Compound  Functional  Remark  log₁₀ of the desorption rate coefficient in s⁻¹ at 200 °C  log₁₀ of the desorption rate coefficient in s⁻¹ at 300 °C  log₁₀ of the desorption rate coefficient in s⁻¹ at 400 °C
SiH4* on Mo(110)  detailed balance with unit sticking on rev-vdW-DF2  this method missed its lab check on binding energies; some starts fell apart, so it may be short-lived  -10.3  -5.7  -2.6